DFT results

an extra La atom in amorphous Nb2O5, charge +3, mean over cells; r2SCAN (remark: a learned potential made the glass); La Bader charge, transition-state configuration of migration: 2.23 e; total spin moment at the transition state (TS) of the hop: 0.0 μ_B; distance from La to its nearest atom at the transition state of migration: 2.29 Å; strain energy of the glass at the transition state of migration: 4.80 eV
Cu (Fm-3m), cleavage along a (100) plane doped with La at Cu sites, La at the cleaved surface after relaxation, La areal density 3.92 nm⁻², i.e. 1 per 4 in-plane primitive cells, uncharged cell, interlayer spacing 1.79 Å at the cut; r2SCAN; partial charge on lanthanum from Bader analysis: 1.38 e; nearest La–Cu separation: 2.794 Å; vertical position of La with respect to the outermost host atom (positive outward): 1.08 Å
hexagonal La2O3, (Sr_La + Hf_La) complex, q = 0, 4-fold coordinated O site, host O–La bond lengths 2.37–2.45 Å; r2SCAN; Q_La (Bader, single atom at r = 5.1 Å from the defect centre): 2.09 e; Q_O (Bader, single atom at r = 5.2 Å from the defect centre): -1.38 e; Q_La (Bader, single atom at r = 5.5 Å from the defect centre): 2.09 e
RuSi (Pm-3m), La_Ru; r2SCAN; partial charge on lanthanum from Bader analysis: 0.82 e; local magnetic moment on La: 0 μ_B; V_rel: 22.1 Å3; nearest La–Si separation: 2.65 Å; nearest La–Ru separation: 2.80 Å